{"compound": "SrTiO3 in non-crystalline form", "system": "reaction Sr-O + HCl → Sr-Cl + H-O of one molecule with one Sr-O bond, one 2.48 Å bond, chosen for its low-lying saddle point, between the attacked Sr (bonded to 7 O) and the leaving O (bonded to 1 Ti and 3 Sr, at 96°, 98° and 156° to the bond)", "method": "PBE0-D3(BJ) on r2SCAN+rVV10 geometries", "remark": "the same calculation in r2SCAN+rVV10 missed its lab check on reaction energies; a learned potential made the glass; other bonds change too; the search is unsure in glasses with a metal; the molecule falls apart with no barrier; the attacked bond doesn't fully break", "reaction energy (from the free gas and the empty glass, negative if favourable) [eV]": -1.97}
{"compound": "monoclinic ZrO2(-111) hydroxylated to 4.5 bridging OH/nm²", "system": "reaction O-H* + AlEt3 → O-AlEt2* + C2H6 (first ligand exchange), 1.33 nm² surface cell", "method": "RPBE//r2SCAN+rVV10", "remark": "not checked against measurements", "reaction energy (from the separated reactants to the separated products) [eV]": -2.12, "reaction energy (from the separated reactants to the adsorbed products, before desorption) [eV]": -1.97, "desorption energy of the gaseous product [eV]": -0.14}
{"compound": "reaction SiH3Cl* → SiH2Cl* + H* on Si-terminated MnP-type RhSi(011) (axes b < a < c) precovered with 4.4 PF3 per nm²", "system": "1.58 nm² surface supercell", "method": "r2SCAN+rVV10//rev-vdW-DF2", "remark": "not checked against measurements; an adsorbed state may be short-lived", "reaction energy (each species adsorbed separately) [eV]": -0.80}
{"compound": "reaction TiO(CH3CH(CH3)O)2* → Ti(CH3CH(CH3)O)2* + O* on N/Ti-terminated TiN(100)", "method": "optB88-vdW//rev-vdW-DF2", "remark": "this method puts whole depositions too far uphill", "reaction energy (each species adsorbed separately) [eV]": 1.73}
{"compound": "a-Si:H with 10 at.% H (H12Si108 model)", "system": "reaction Si-Si + HCl → Si-Cl + H-Si of one molecule with one Si-Si bond, one typical site, d(Si–Si) = 2.41 Å, attacked Si bound to 4 Si, leaving Si to 4 Si, ∠(attacked–leaving–neighbor) = 90°, 107°, 118°", "method": "r2SCAN+rVV10", "remark": "this method missed its lab check on reaction energies; a learned potential made the glass; some cells of the glass have a lower form", "reaction energy (from the free gas and the empty glass, negative if favourable) [eV]": -0.54}
{"compound": "reaction Zr(CH3O)(MeCp)2(CH3)* → Zr(MeCp)2(CH3)* + CH3O* on Al-terminated D023-ZrAl3(110)", "method": "rev-vdW-DF2", "remark": "this method puts whole depositions too far uphill", "reaction energy (each species adsorbed separately) [eV]": -0.62}
{"compound": "reaction Ru(CH2CHCHCH2)(PhEt)* → Ru(PhEt)* + CH2CHCHCH2* on Ru(0001)", "system": "PhEt: ethylbenzene", "method": "rev-vdW-DF2", "remark": "this method puts whole depositions too far uphill; a bond is so stretched that an adsorbate may be little more than its pieces", "reaction energy (each species adsorbed separately) [eV]": -0.68}
{"compound": "CHCHCH* → C2H2* + CH* step on the Ni/Si-terminated NiSi(010) slab (bulk axes ordered b < a < c)", "method": "optB88-vdW//rev-vdW-DF2", "remark": "not checked against measurements", "reaction energy (each species adsorbed separately) [eV]": -0.13}